DFT results

Calculations on the Mn-N pair (Mn on Cu's site and interstitial N) in Cu (Fm$\bar{3}$m) (108-site supercell, pair separation 1.85 Å, 4 common host neighbors, N coordinated by 5 Cu) with RPBE on rescaled r²SCAN geometries (remark: not checked against measurements) yield an E$_b$ (positive if bound) of 0.664 eV.